* In4 S1 Se2 Te1 (Cm, no. 8): r²SCAN+rVV10 average electron effective mass 0.13 m_0